{"compound": "Me-amd* + SiCl₂* formation from SiCl₂N(C(CH₃)(NCH₃))(CH₃)* on (110)-oriented, Co/Si-terminated CoSi₂", "system": "Me-amd: N,N'-dimethylacetamidinate", "method": "rev-vdW-DF2", "length of the breaking N-Si bond in the transition state [angstrom]": 2.43, "abs(ν_imag) at the TS, rigid slab [cm⁻¹]": 130, "net Bader charge of the adsorbate at the transition state [e]": -0.42, "ΔZPE‡ (forward) [eV]": -0.01}